DFT results

1. hexagonal cadmium selenide, selenium-site nitrogen: HSE06 (remark: spin-orbit coupling matters here, and is left out; a charge may not be stable; a lower state may be missing; not checked against measurements) (+2/0) thermodynamic transition level above the valence band edge 0.02 eV, (+2/0) thermodynamic transition level below the conduction band edge 1.56 eV
2. non-crystalline In–Ga–Zn oxide with [In]:[Ga]:[Zn] = 1:2:1, O atom (bonded to 1 In and 2 Ga at 1.85 to 2.22 Å), quenched sample no. 2, free of defects: r2SCAN (remark: such values missed their lab check; a learned potential made the glass) C_Q(¹⁷O) 6.35 MHz, asymmetry parameter of the nuclear quadrupole interaction 0.23
3. hydroxylated monoclinic HfO2(-111), with 2.3 terminal OH and 2.3 bridging OH per nm², surface Hf atom (bonded to 6 O, and to O of the adsorbate; 1.8 Å below the adsorbate-free surface's top heavy atom; one of 2 alike) beside the adsorbed product of the step OH* + MeSO3H → O3SMe* + H2O, coverage 0.76 per nm²: PBEsol ΔSCF on r²SCAN+rVV10 geometries (remark: its lab check passed, but had no case like this; its calibration, in a metal, may not carry over; the product may have lower forms; less sure for a transition metal in a compound) E<sub>B</sub>(Hf 4f7/2) (adsorbate-free surface E<sub>vac</sub> = 0, calibrated to one experimental line) 21.11 eV
4. amorphous In-Ga oxide (In:Ga = 1:1), O atom (bonded to 1 In and 2 Ga; to 1 In and 3 Ga without the defect; 3.13 Å from the defect) at an O vacancy (charge +2; the missing O was bonded to 2 In and 1 Ga; nearest metals Ga at 2.5 Å, In at 2.5 Å, In at 2.6 Å, Ga at 2.7 Å and In at 3.4 Å): r2SCAN (remark: not checked against measurements; a learned potential made the glass; without the cell's charged background, about 0.2 eV higher per unit of positive charge; with the core hole its sign may differ) initial-state O 1s core-level binding energy shift relative to the O average in the defect-free film 0.71 eV, initial-state chemical shift of the O 1s XPS binding energy from the same atom's defect-free value 0.13 eV
5. Si<sub>28</sub>B<sub>6</sub>P<sub>4</sub>O<sub>75</sub> glass (a borophosphosilicate with Si, B and P in the atomic proportions 14:3:2), one He atom, static geometry at the minimum-energy site of one simulation cell, centre 3.15 Å from the closest atom of the guest-free glass, closest contact He···O = 3.16 Å: r²SCAN+rVV10 (remark: the glass is a bond-switching model) He Bader charge -0.01 e, maximum atomic displacement of the glass 0.04 Å, glass strain energy 0.00 eV
6. bare Cu(111) versus β-Si3N4(0001) with 6.0 OH and 6.0 NH per nm², initial uptake of HfCl4 after the inhibitor bis(dimethylamino)dimethylsilane (100 Pa; a layer with a one-molecule gap in each cell wherever it stays), precursor at 10 Pa: transition-state theory on r²SCAN+rVV10 (no better than guessing on published processes) (remark: this method missed its lab check on sticking probabilities; first steps on ideal surfaces, not a film's selectivity; the limits are for a further step that takes 1 s or no time; the slab has a lower form; this approach missed its lab check on selectivity; uptake on hydroxylated Si3N4 is rough) lower bound on log10 of the Cu(111):hydroxylated Si<sub>3</sub>N<sub>4</sub> uptake-rate ratio at 150 °C -3.0, lower bound on log10 of the Cu(111):hydroxylated Si<sub>3</sub>N<sub>4</sub> uptake-rate ratio at 250 °C -5.5, lower bound on log10 of the Cu(111):hydroxylated Si<sub>3</sub>N<sub>4</sub> uptake-rate ratio at 350 °C -3.3, upper bound of log10 of the Cu(111)-to-hydroxylated-Si<sub>3</sub>N<sub>4</sub> uptake-rate ratio at 150 °C 0.0, upper bound of log10 of the Cu(111)-to-hydroxylated-Si<sub>3</sub>N<sub>4</sub> uptake-rate ratio at 250 °C 3.7, upper bound of log10 of the Cu(111)-to-hydroxylated-Si<sub>3</sub>N<sub>4</sub> uptake-rate ratio at 350 °C 3.9
7. P6_3mc GaN with a substitutional O_N concentration of 9.2×10²⁰ cm⁻³ (2.08% of N sites), periodic charge-neutral doping, pristine r2SCAN lattice constants, SOC not included: LAK on r²SCAN geometries (remark: the same calculation in HSE06 missed its lab check) optical effective mass along the c axis (undoped host, rigid bands, same electron concentration) 0.390 m_0, in-plane (⊥ c) electron optical mass for the rigid-band host at equal carrier concentration 0.437 m_0
8. RuSb [Pnma], r2SCAN structure, axes b < a < c: PBEsol ρλ along the a axis at constant λ 16.3 ×10⁻¹⁶ Ω m², resistivity–mean free path product for transport along b, constant-λ approximation 8.94 ×10⁻¹⁶ Ω m², ρ₀λ product along c (constant mean free path approximation) 13.9 ×10⁻¹⁶ Ω m², resistivity × mean free path (constant MFP, based on direction-averaged conductivity) 12.2 ×10⁻¹⁶ Ω m²